Crystal  Symmetry  System  Functional  Remark  Result
InGaZnO4 (amorphous, low density, 4.75 g/cm³)  -  O atom (bonded to 1 In and 2 Ga at 1.81 to 2.39 Å), defect-free, melt-quenched sample 2  LAK on r2SCAN geometries  such values missed their lab check; a learned potential made the glass  ¹⁷O quadrupole coupling C_Q (eQV_zz/h) 5.09 MHz
O vacancy at the 180° domain boundary on the (010) plane in polar Pca2₁ HfO2  -  with the tetragonal pattern reversed and the polar layers in register, which is locally Pbca, charge 0, defect at (0.25, 0.75, 0.25) of the non-polar parent's cell, 3-fold O site, one defect per 53 Å² of wall, wall moving with oxygen staying in its cation tetrahedron  LDA on r2SCAN+rVV10 geometries  not checked against measurements  energy barrier for the domain wall to step through the defect in the easier direction 1.773 eV; E_b (wall step through the defect, harder direction) 1.835 eV; overall DW propagation barrier across the defect site (easier direction) 1.991 eV; overall migration barrier of the domain wall past the defect in the harder direction 1.991 eV; ΔE‡ for motion of the undefected domain wall, same area of wall 1.975 eV
clean Al(100)  -  recoil ejection of Al from the surface, outward impulse perpendicular to the surface on the uppermost Al atom with 8 Al–Al bonds to the slab, recoil energy 4.473 eV, 0 K cell of area 1.27 nm², single simulation  r2SCAN molecular dynamics  -  change in potential energy ΔU at t = 9.34 fs 0.26 eV; change in potential energy ΔU at t = 19.43 fs 0.77 eV; change in potential energy ΔU at t = 28.42 fs 1.23 eV; change in potential energy ΔU at t = 40.16 fs 1.83 eV; change in potential energy ΔU at t = 53.35 fs 2.43 eV; change in potential energy ΔU at t = 65.9 fs 2.92 eV
SiCl4 adsorbed on Si0.5Ge0.5(100)-(2×1), with one Cl on each dimer atom  -  coverage 0.82 per nm², intact  HSE06-D3//r2SCAN+rVV10  not checked against measurements; one random arrangement of the alloy  E_slab+ads − E_slab − E_ads,free -0.36 eV
gas-phase ion-pair formation e⁻ + CF3CHFCF3 → i-C3F7⁺ + H⁻ + e⁻  -  parent molecule: 1,1,1,2,3,3,3-heptafluoropropane  PBE0-D3(BJ)//ωB97X-D3(BJ)  not checked against measurements  minimum energy thermochemically required for the reaction at 0 K 13.59 eV
monocation [Cr(C2H6O7P2)(H2O)4]⁺ in water solution  -  octahedral, quartet, ligand bound by 2 phosphoryl O, protonated at alcohol O and phosphoryl O ×2; ligand, in any protonation state: 1-hydroxyethane-1,1-diphosphonate  ωB97M-V/SMD//B3LYP-D4 with no outer waters  -  lowest Wiberg bond order from Cr to the ligand's phosphoryl O 0.48; highest Wiberg bond order from Cr to the ligand's phosphoryl O 0.49; smallest Wiberg bond order among the Cr–OH2 bonds 0.30; maximum chromium–water bond order (Wiberg) 0.35
gaseous InH(NH2)2  -  name: diamidohydridoindium  binary-encounter-Bethe (BEB) theory on Hartree-Fock orbitals with an ωB97M-V threshold  not checked against measurements  electron-impact ionisation rate coefficient for Maxwellian electrons at kT = 2 eV 3.2e-16 m³/s; electron-impact ionisation rate coefficient for Maxwellian electrons at kT = 3 eV 2.3e-15 m³/s; electron-impact ionisation rate coefficient for Maxwellian electrons at kT = 5 eV 1.4e-14 m³/s; electron-impact ionisation rate coefficient for Maxwellian electrons at kT = 10 eV 6.8e-14 m³/s
gaseous SeMe(NCO)  -  name: (isocyanato)(methyl)selenium  binary-encounter-Bethe (BEB) theory on Hartree-Fock orbitals with an ωB97M-V threshold  not checked against measurements  peak electron-impact total ionization cross section (TICS) 10.7 Å²; incident electron energy at maximum ionization cross section 78 eV
a-HfO2 on a-InGa3Zn2O8  -  In atom (bonded to 7 O at 2.16 to 2.44 Å; 2.4 Å into the amorphous InGa3Zn2O8 from the interface) in a stack  PBEsol ΔSCF on HSE06 geometries  atoms' shifts narrowly missed their lab check; one small model of the interface  E_B − ⟨E_B⟩ for In 3d (average taken inside the amorphous InGa3Zn2O8) 0.13 eV; initial-state shift ΔE_B of the In 3d level relative to its mean in the interior of the amorphous InGa3Zn2O8 0.17 eV; In 3d final-state shift vs. the mean BE inside the a-InGa3Zn2O8 layer -0.04 eV
hexagonal lanthanum oxide  P-3m1, no. 164  N_O–V_O center, lowest-energy configuration for each charge state  DD-r2SCAN  the supercell may bias an open shell's anisotropy; not checked against measurements  lowest eigenvalue of the elastic dipole tensor in charge state 0 (positive for lattice expansion) 2.7 eV; P_2 (q = 0), elastic dipole tensor eigenvalue with P_1 ≤ P_2 ≤ P_3 (positive for expansion) 7.9 eV; P_1 in the 0 charge state (elastic dipole principal values ordered P_1 ≥ P_2 ≥ P_3, positive for dilatation of the crystal) 8.1 eV
N–Sr pair (neutral atoms, isolated)  -  interaction energy as a fraction of the bare internuclear repulsion, lowest state identified  scalar-relativistic r2SCAN  not checked against measurements  screening function at an interatomic distance of 1.6 Å 7.14e-05; screening function at an interatomic distance of 1.8 Å -0.000664; screening function at an interatomic distance of 2 Å -0.000863
amorphous mixed oxide of indium, gallium and zinc in the atomic proportions 5:1:6  -  13 non-hydroxyl O atoms (those within 4 Å of the defect) at an O vacancy holding two H (charge +2; as one H on metal and a hydroxyl; the missing O was bonded to 1 In, 1 Ga and 1 Zn; nearest metals Zn at 1.7 Å, Ga at 2.0 Å, In at 2.8 Å, Zn at 3.3 Å and Zn at 3.3 Å)  r2SCAN  not checked against measurements; a learned potential made the glass; without the cell's charged background, about 0.2 eV higher per unit of positive charge  average initial-state O 1s core-level binding energy shift relative to the same atoms in the defect-free structure 0.16 eV
gaseous Sn(iPr)  -  name: isopropyltin  ωB97M-V//ωB97X-D3(BJ)  not checked against measurements  ionisation energy (vertical) 6.61 eV; adiabatic ionization energy (AIE) 6.54 eV; vertical electron affinity EA_v 0.85 eV; adiabatic electron affinity (AEA) 0.96 eV; anion vertical detachment energy 0.96 eV
amorphous silicon oxyfluoride (SiOF) whose F atomic fraction is 7% (represented by Si36F8O68)  -  reaction Si-F + NH3 → Si-NH2 + HF of one molecule with one Si-F bond, at one 1.58 Å Si–F bond selected for a low product energy, attacked Si coordinated by 1 F and 3 O, leaving F by 1 Si  transition-state theory on r2SCAN+rVV10  not checked against measurements; the glass is a bond-switching model; may be several orders of magnitude too high; no tunnelling or back reaction  log₁₀ of the elementary-step rate constant in s⁻¹ once the molecule has reached the bond, at 25 °C -2.0; log₁₀ k_eff (effective rate per bond in s⁻¹, equilibrium with 1 bar gas, 25 °C) -6.3
atomic F adsorbed on Si(100)-(2×1), with one Br on each dimer atom  -  coverage 0.85 per nm²  r2SCAN+rVV10  a bond of the surface opens  E_def,surf 2.12 eV; adsorbate-slab interaction energy, excluding deformation energies -5.78 eV; adsorption energy contribution from nonlocal vdW correlation -0.10 eV; ΔZPE of adsorption 0.06 eV; highest harmonic vibrational frequency of the adsorbate 799 cm^-1
gaseous GaBr3(SMe2)  -  name: tribromo(dimethyl sulfide)gallium  ωB97X-D3(BJ)  -  minimum center–ligand bond length r(Ga–Br) 2.292 angstrom; longest center-to-ligand Ga–Br distance 2.304 angstrom; internuclear separation R(Ga–S) 2.387 angstrom; smallest angle subtended at gallium by two bonded bromine atoms 115 deg; largest ∠Br–Ga–Br 119 deg; min ∠Br-Ga-S 101 deg
Zr5ZnSb3  P63/mcm, no. 193  structure optimized with r2SCAN  PBEsol  -  Sharvin conductance per unit area through the (0001) plane 0.301 ×10¹⁵ S/m²; Sharvin conductance per unit area through the (10-10) plane 0.262 ×10¹⁵ S/m²; Sharvin conductance per unit area through the (11-20) plane 0.262 ×10¹⁵ S/m²; Sharvin conductance per unit area through the (10-11) plane 0.303 ×10¹⁵ S/m²
β-Si3N4(0001) surface with 6.0 NH2 and 6.0 NH groups per nm²  -  C atom (in C4H12NSi; bonded to N and 3 C) of the adsorbed product of the step N-H* + SiH2(NHtBu)2 → N-SiH2(NHtBu)* + tBuNH2, θ = 0.67 nm⁻²  HSE06 ΔSCF on r2SCAN+rVV10 geometries  its lab check passed, but had no case like this; the product may have lower forms  C 1s BE (vs. E_vac of the adsorbate-free surface, one-point calibration to experiment) 290.57 eV
MoHCp adsorbed on Mo(111)  -  -  rev-vdW-DF2  -  shortest adsorbate-surface Mo-Mo bond length 2.65 angstrom; closest H(ads)–Mo(surf) contact 1.98 angstrom; length of the longest Mo-C bond within the adsorbed species 2.37 angstrom; longest C-C bond length in the adsorbate 1.44 angstrom; Mo–H bond distance in the adsorbate 1.93 angstrom
a-InZnO (In:Zn = 5:1)  -  O atom (bonded to 4 In at 2.11 to 2.41 Å), defect-free, melt-quenched sample 1  LAK on r2SCAN geometries  such values missed their lab check; a learned potential made the glass  ¹⁷O quadrupole coupling C_Q (eQV_zz/h) 2.68 MHz
P21/c HfO2 with 3.12% of the cations replaced by Be, charge-balanced by O vacancies at 1.56% site concentration  -  fully relaxed, single Hf31BeO63 SQS  r2SCAN+rVV10  -  average low-frequency dielectric constant at constant strain 16.9; lowest principal static κ at fixed strain 14.1; intermediate principal clamped static permittivity ε^S 17.9; highest principal static relative permittivity at constant strain 18.9
gaseous ZrCl(NH2)  -  name: amidochlorozirconium  ωB97M-V//ωB97X-D3(BJ)  a ground state's spin is unsure  2S+1 (ground state) 3
H-terminated Ge(100)-(2×1) (one H per dimer atom)  -  band of the bend of GeH bonded to three Ge (6 modes per cell) at the reacting site after the step Ge-H* + Hf(NMe2)4 → Ge-Hf(NMe2)3* + HNMe2, in-plane cell area of 1.3 nm²  r2SCAN+rVV10  the product may have lower forms  lowest harmonic frequency in the band 548 cm^-1; harmonic frequency ω of the band's highest-frequency mode 582 cm^-1
vacancy-compensated Fe-doped HfO2 in the antipolar Pbca structure, 12.5% Fe on cation sites, 3.12% V_O on O sites  -  fully relaxed, single Hf28Fe4O62 SQS  HSE06 on r2SCAN+rVV10 geometries  not checked against measurements; an electronic state is unsure  calculated band gap (counting any defect levels) 3.82 eV